Computed values

hybrid DFT (HSE06) gives rubidium potassium sulfide (RbKS2) (space group P-62m) a theoretical least direct gap of 2.93 eV and a theoretical band gap with spin-orbit coupling of 2.56 eV.
r2SCAN+rVV10 gives tin telluride (Sn5Te4) (space group I4/m) a volume of 32 Å³/atom.
DFT (r2SCAN) gives potassium platinum titanium chloride (K2Pt3TiCl12) (space group P-1) a density of 3.86 g/cm³, an energy above competing phases of 63 meV/atom and a cohesive energy of 3.45 eV/atom.
DFT (r2SCAN) predicts that calcium lead bismuth oxide (CaPbBi2O8) (space group P2) has a volume of 14 Å³/atom.
DFT (r2SCAN) gives the (10-15) surface of ZrMoN2 (space group P63/mmc) a surface energy of 1.2 J/m2.
r2SCAN+U gives rhombohedral LaFeO3 (space group R-3c) a density of 6.63 g/cm³. Measurements on LaFeO3 (perovskite, Pnma) find a density of 6.631 g/cm³ (from unit-cell volume).
DFT (r2SCAN) predicts that AuRhS2 (space group R-3m) has a bulk modulus of 116 GPa.
hybrid DFT (HSE06) gives Fe2O(O2)2 (space group Imm2) a mean altermagnetic splitting in HSE06 of 0.187 eV.
r2SCAN+U (U by linear response) gives manganese iron sulfide (Mn5Fe2S8) (space group Cm) (element: Fe) a band gap by r2SCAN+U, with its own U and no V of 1.48 eV.
r2SCAN+U predicts that LiCoMnO4 (space group Imma) has a volume of 9 Å³/atom.
DFT (r2SCAN) gives intermetallic Ca4Cu2ZnSn5 (space group Pm) a shear modulus of 26 GPa and a Young's modulus of 67 GPa.
r2SCAN+rVV10 gives GeTeSe (space group I41/acd) a magnetic moment of 0.0 μB/atom.
DFT (r2SCAN) predicts that strontium yttrium ruthenium oxide (Sr3YRuO6) (space group R-3c) has a volume of 14 Å³/atom.
DFT (r2SCAN) predicts that scandium indium nitride (ScIn4N5) (space group Pm) has a volume of 15 Å³/atom.
r2SCAN+rVV10 gives thallium aluminum selenide (TlAlSe2) (space group C2/c) a magnetic moment of 0.0 μB/atom.
hybrid DFT (HSE06) predicts that Zn2SbAs (space group P212121) has a theoretical band gap of 0.6 eV.
DFT-PBEsol gives TiTa3O8 (space group Immm) a density of 8.72 g/cm³, an energy above competing phases of 42 meV/atom and a states at Fermi level of 0.42 per eV per atom.
r2SCAN+rVV10 gives PbAu2O3(O2) (space group P-1) a density of 10.10 g/cm³, an energy above competing phases of 138 meV/atom and a cohesive energy of 3.54 eV/atom.
DFT (r2SCAN) gives strontium telluride (SrTe) (space group P63/mmc) a density of 4.68 g/cm³, an energy above competing phases of 63 meV/atom and a cohesive energy of 4.01 eV/atom. As measured, SrTe (Fm-3m) has a cohesive energy of 165 kcal/mol. As measured, SrTe (rock-salt, Fm-3m) has a density of 4.83 g/cm³.
r2SCAN+rVV10 predicts that a (112) slab of calcium tin sulfide (Ca2SnS4) (space group I-42d) has a surface energy of 0.6 J/m2.
DFT (r2SCAN) gives VCrMn4Co6B6 (space group Amm2) a theoretical band gap of 0.0 eV.
r2SCAN+rVV10 gives Cr2VTe3 (space group P63/mcm) a density of 6.46 g/cm³, an energy above competing phases of 42 meV/atom, a cohesive energy of 3.73 eV/atom and a states at Fermi level of 0.13 per eV per atom.
DFT (r2SCAN) gives magnesium manganese germanide (MgMn4Ge3) (space group P63/mmc) a largest atomic moment of 3.64 μB, a magnetisation of 0.70 T, a size of the spin polarisation at Fermi level of 27 % and a lead of parallel spins over the best other order of -9 meV per magnetic atom.
DFT (r2SCAN) predicts that AgTiNbO5 (space group I4/mmm) has a magnetic moment of 0.0 μB/atom.
DFT (r2SCAN) predicts that Ta3N2 (space group P321) has a volume of 12 Å³/atom.
DFT (r2SCAN) predicts that barium zinc selenide (Ba2Zn3Se5) (space group I4/mmm) has a volume of 31 Å³/atom.
r2SCAN+rVV10 predicts that TiRuTeO7 (space group P21/c) has a magnetic moment of 0.0 μB/atom.
DFT (r2SCAN) predicts that nickel monocarbide (NiC) (space group P4/mbm) has a magnetic moment of 0.0 μB/atom.
r2SCAN+rVV10 predicts that aluminum tin oxide (Al2Sn2O5) (space group I4/mmm) has a volume of 14 Å³/atom.
r2SCAN+rVV10 predicts that CrP2N5 (space group C2/c) has a magnetic moment of 0.1 μB/atom.
DFT (r2SCAN) gives chromium manganese hydride (Cr2Mn3H5) (space group P-3m1) a volume of 7 Å³/atom.
r2SCAN+U disordered spins predicts that beta-manganese dioxide (space group P42/mnm) (transition: Néel) has a mean-field Néel temperature from disordered spins of 71 K.